Computed values

crystal; symmetry; theory; result
zincblende beryllium monosulfide; F-43m, #216; r2SCAN meta-GGA; "rms atomic displacement of beryllium per Cartesian direction at 0 K 0.065 Å; rms atomic displacement of sulfur per Cartesian direction at 0 K 0.046 Å"
Y2Ni2In; Cmmm, #65; r2SCAN meta-GGA; "rms atomic displacement of yttrium per Cartesian direction at 0 K 0.040 Å; rms atomic displacement of nickel per Cartesian direction at 0 K 0.047 Å; rms atomic displacement of indium per Cartesian direction at 0 K 0.041 Å"
In3O3N; R-3m, #166; r2SCAN meta-GGA; "rms atomic displacement of indium per Cartesian direction at 0 K 0.033 Å; rms atomic displacement of oxygen per Cartesian direction at 0 K 0.055 Å; rms atomic displacement of nitrogen per Cartesian direction at 0 K 0.051 Å"
Ca3Ta2O8; Cmce; r2SCAN meta-GGA; "rms atomic displacement of calcium per Cartesian direction at 0 K 0.047 Å; rms atomic displacement of tantalum per Cartesian direction at 0 K 0.030 Å; rms atomic displacement of oxygen per Cartesian direction at 0 K 0.060 Å"
caesium tetrafluoroaluminate (CsAlF4); P-62m, #189; r2SCAN meta-GGA; "rms atomic displacement of cesium per Cartesian direction at 0 K 0.047 Å; rms atomic displacement of aluminum per Cartesian direction at 0 K 0.045 Å; rms atomic displacement of fluorine per Cartesian direction at 0 K 0.064 Å"
Na3RuO4; C2/m, #12; r2SCAN meta-GGA; "rms atomic displacement of sodium per Cartesian direction at 0 K 0.064 Å; rms atomic displacement of ruthenium per Cartesian direction at 0 K 0.032 Å; rms atomic displacement of oxygen per Cartesian direction at 0 K 0.055 Å"
Zr3NbC4; R-3m, #166; r2SCAN meta-GGA; "rms atomic displacement of zirconium per Cartesian direction at 0 K 0.030 Å; rms atomic displacement of niobium per Cartesian direction at 0 K 0.033 Å; rms atomic displacement of carbon per Cartesian direction at 0 K 0.052 Å"
CrMoO3; R-3, #148; r²SCAN+U; "rms atomic displacement of chromium per Cartesian direction at 0 K 0.035 Å; rms atomic displacement of molybdenum per Cartesian direction at 0 K 0.031 Å; rms atomic displacement of oxygen per Cartesian direction at 0 K 0.050 Å"